First-principles data

* sinoite (disilicon dinitride oxide), H interstitial, charge 0, spin 1/2, about Cs symmetry, nucleus: O with 2 Si at 1.62 Å, 2.34 Å from the atom with the most spin: HSE06 (remark: this charge is never the stable one) principal component of A(¹⁷O) with the smallest absolute value -17.1 MHz, ¹⁷O A-tensor eigenvalue of intermediate magnitude -17.1 MHz, ¹⁷O HFC principal value Aii (greatest in magnitude) -33.0 MHz, core-polarization contribution to the ¹⁷O isotropic hyperfine coupling constant 3.75 MHz
* monoclinic hafnia in P2₁/c, No. 14, W interstitial, charge -3, spin 1/2, about C1 symmetry, nucleus: O with 4 Hf at 2.11 to 2.26 Å, 3.64 Å from the atom with the most spin: HSE06 (remark: this charge is never the stable one) principal component of A(¹⁷O) with the smallest absolute value -7.46 MHz, ¹⁷O A-tensor eigenvalue of intermediate magnitude -7.58 MHz, ¹⁷O HFC principal value Aii (greatest in magnitude) -15.8 MHz, core-polarization contribution to the ¹⁷O isotropic hyperfine coupling constant 1.73 MHz
* bixbyite In2O3 in Ia-3, Ge on In's site next to N on O's site, charge +3, spin 1/2, on the In site with 6 O at a mean 2.19 Å, about C1 symmetry, nucleus: O with 1 Ge at 1.93 Å and 3 In at 2.19 to 2.28 Å, 2.87 Å from the atom with the most spin: HSE06 principal component of A(¹⁷O) with the smallest absolute value -3.11 MHz, ¹⁷O A-tensor eigenvalue of intermediate magnitude -3.22 MHz, ¹⁷O HFC principal value Aii (greatest in magnitude) -12.5 MHz, core-polarization contribution to the ¹⁷O isotropic hyperfine coupling constant 2.33 MHz
* sapphire (aluminum oxide), vacancy-N pair (V_Al–N_O), charge -3, spin 1/2, about C1 symmetry, nucleus: O with 4 Al at 1.84 to 1.99 Å, 2.62 Å from the atom with the most spin: HSE06 principal component of A(¹⁷O) with the smallest absolute value -9.37 MHz, ¹⁷O A-tensor eigenvalue of intermediate magnitude -9.43 MHz, ¹⁷O HFC principal value Aii (greatest in magnitude) -29.5 MHz, core-polarization contribution to the ¹⁷O isotropic hyperfine coupling constant 5.12 MHz
* α-quartz germania in P3₁21, No. 152, Ge vacancy, charge -1, spin 1/2, about C1 symmetry, nucleus: O with 2 Ge at 1.73 to 1.91 Å, part of the defect, 3.87 Å from the atom with the most spin: HSE06 (remark: this charge is never the stable one) principal component of A(¹⁷O) with the smallest absolute value 0.17 MHz, ¹⁷O A-tensor eigenvalue of intermediate magnitude 0.18 MHz, ¹⁷O HFC principal value Aii (greatest in magnitude) -0.30 MHz, core-polarization contribution to the ¹⁷O isotropic hyperfine coupling constant 0.01 MHz
* quartz (silicon dioxide) in P3₂21, No. 154, O-Zr pair (Oᵢ–Zr_Si), charge +2, spin 1, about C1 symmetry, nucleus: O with 1 O at 1.22 Å, part of the defect and with the most spin: HSE06 principal component of A(¹⁷O) with the smallest absolute value 72.7 MHz, ¹⁷O A-tensor eigenvalue of intermediate magnitude -87.4 MHz, ¹⁷O HFC principal value Aii (greatest in magnitude) -103 MHz, core-polarization contribution to the ¹⁷O isotropic hyperfine coupling constant 91.1 MHz
* HZO in Pc, No. 7, substitutional Fe on the Hf site, polar orthorhombic phase, Hf and Zr in alternate (001) planes, charge 0, spin 3, about C1 symmetry, nucleus: O with 1 Fe at 2.07 Å, 1 Hf at 2.11 Å and 2 Zr at 2.13 to 2.25 Å, 2.07 Å from the atom with the most spin: HSE06 (remark: a lower, rearranged state exists) principal component of A(¹⁷O) with the smallest absolute value -5.43 MHz, ¹⁷O A-tensor eigenvalue of intermediate magnitude -6.37 MHz, ¹⁷O HFC principal value Aii (greatest in magnitude) -14.4 MHz, core-polarization contribution to the ¹⁷O isotropic hyperfine coupling constant 2.37 MHz
* 4H-silicon carbide in P6₃mc, No. 186, O-O pair (Oᵢ–O_C), 4H polytype, charge +1, spin 1/2, on the hexagonal site of C, about Cs symmetry, nucleus: O with 1 C at 1.43 Å and 1 Si at 1.59 Å, part of the defect, 2.39 Å from the atom with the most spin: HSE06 (remark: this charge is never the stable one) principal component of A(¹⁷O) with the smallest absolute value -29.9 MHz, ¹⁷O A-tensor eigenvalue of intermediate magnitude -30.0 MHz, ¹⁷O HFC principal value Aii (greatest in magnitude) -40.0 MHz, core-polarization contribution to the ¹⁷O isotropic hyperfine coupling constant 2.06 MHz
* monoclinic gallium(III) oxide, vacancy-N pair (V_O–N_O), charge 0, spin 1/2, on the O site with 3 Ga at a mean 1.91 Å and the O site with 4 Ga at a mean 2.01 Å, about Cs symmetry, nucleus: O with 4 Ga at 1.88 to 2.07 Å, 1.88 Å from the atom with the most spin: HSE06 (remark: this charge is never the stable one) principal component of A(¹⁷O) with the smallest absolute value -31.7 MHz, ¹⁷O A-tensor eigenvalue of intermediate magnitude -32.1 MHz, ¹⁷O HFC principal value Aii (greatest in magnitude) -53.1 MHz, core-polarization contribution to the ¹⁷O isotropic hyperfine coupling constant 5.14 MHz
* zircon-type hafnium orthosilicate, vacancy-N pair (V_O–N_O), charge +2, spin 1/2, about Cs symmetry, nucleus: O with 1 Si at 1.63 Å and 2 Hf at 2.09 to 2.35 Å, 2.91 Å from the atom with the most spin, mean of 2 alike: HSE06 principal component of A(¹⁷O) with the smallest absolute value -2.57 MHz, ¹⁷O A-tensor eigenvalue of intermediate magnitude -2.66 MHz, ¹⁷O HFC principal value Aii (greatest in magnitude) -10.3 MHz, core-polarization contribution to the ¹⁷O isotropic hyperfine coupling constant 1.86 MHz
* rutile SnO2 in P42/mnm, Al on Sn's site, charge 0, spin 1/2, about C2v symmetry, nucleus: O with 1 Al at 2.12 Å and 2 Sn at 2.21 Å, with the most spin: HSE06 principal component of A(¹⁷O) with the smallest absolute value 75.8 MHz, ¹⁷O A-tensor eigenvalue of intermediate magnitude 77.7 MHz, ¹⁷O HFC principal value Aii (greatest in magnitude) -309 MHz, core-polarization contribution to the ¹⁷O isotropic hyperfine coupling constant 112 MHz
* anatase titania in I4₁/amd, No. 141, substitutional Cu on the Ti site, charge +1, spin 2, about Cs symmetry, nucleus: O with 3 Ti at 1.90 to 2.04 Å, 3.87 Å from the atom with the most spin, mean of 2 alike: HSE06 (remark: a lower, rearranged state exists) principal component of A(¹⁷O) with the smallest absolute value -0.61 MHz, ¹⁷O A-tensor eigenvalue of intermediate magnitude -1.28 MHz, ¹⁷O HFC principal value Aii (greatest in magnitude) -7.00 MHz, core-polarization contribution to the ¹⁷O isotropic hyperfine coupling constant 1.89 MHz
* monoclinic zirconium dioxide in P2₁/c, No. 14, O-H pair (Oᵢ–Hᵢ), charge 0, spin 1/2, about C1 symmetry, nucleus: O with 1 O at 2.04 Å, 3 Zr at 2.20 to 2.22 Å and 1 H at 2.31 Å, with the most spin: HSE06 (remark: this charge is never the stable one) principal component of A(¹⁷O) with the smallest absolute value 64.1 MHz, ¹⁷O A-tensor eigenvalue of intermediate magnitude 64.5 MHz, ¹⁷O HFC principal value Aii (greatest in magnitude) -272 MHz, core-polarization contribution to the ¹⁷O isotropic hyperfine coupling constant 97.5 MHz
* wurtzite ZnO in P63mc, Li on Zn's site next to a vacancy of Zn, charge -2, spin 1/2, about C1 symmetry, nucleus: O with 2 Zn at 1.97 Å and 1 Li at 1.98 Å, with the most spin: HSE06 principal component of A(¹⁷O) with the smallest absolute value 79.1 MHz, ¹⁷O A-tensor eigenvalue of intermediate magnitude 81.1 MHz, ¹⁷O HFC principal value Aii (greatest in magnitude) -318 MHz, core-polarization contribution to the ¹⁷O isotropic hyperfine coupling constant 114 MHz
* hexagonal lanthana, vacancy-vacancy pair (V_O–V_O), charge -3, spin 3/2, on the O site with 4 La at a mean 2.39 Å and the O site with 4 La at a mean 2.39 Å, about C2h symmetry, nucleus: O with 4 La at 2.35 to 2.45 Å, 4.59 Å from the atom with the most spin, mean of 2 alike: HSE06 (remark: the ground state is unsure) principal component of A(¹⁷O) with the smallest absolute value 0.07 MHz, ¹⁷O A-tensor eigenvalue of intermediate magnitude 0.10 MHz, ¹⁷O HFC principal value Aii (greatest in magnitude) -2.44 MHz, core-polarization contribution to the ¹⁷O isotropic hyperfine coupling constant 0.66 MHz
* tetragonal STO, substitutional Mg on the Ti site, charge -1, spin 1/2, about C1 symmetry, nucleus: O with 2 Ti at 1.90 to 2.06 Å and 4 Sr at 2.75 to 2.79 Å, 5.18 Å from the atom with the most spin: HSE06 (remark: this charge is never the stable one; some of the distortion may be the host's own) principal component of A(¹⁷O) with the smallest absolute value 0.70 MHz, ¹⁷O A-tensor eigenvalue of intermediate magnitude 0.80 MHz, ¹⁷O HFC principal value Aii (greatest in magnitude) -17.9 MHz, core-polarization contribution to the ¹⁷O isotropic hyperfine coupling constant 5.39 MHz
* InGaZnO4 in P2/m, W on In's site next to a vacancy of Ga, Ga and Zn ordered in rows, charge +1, spin 1/2, on the In site with 6 O at a mean 2.19 Å, about C1 symmetry, nucleus: O with 2 Zn at 1.96 to 1.97 Å and 1 Ga at 2.15 Å, with the most spin: HSE06 (remark: not fully relaxed) principal component of A(¹⁷O) with the smallest absolute value 79.2 MHz, ¹⁷O A-tensor eigenvalue of intermediate magnitude 79.5 MHz, ¹⁷O HFC principal value Aii (greatest in magnitude) -307 MHz, core-polarization contribution to the ¹⁷O isotropic hyperfine coupling constant 110 MHz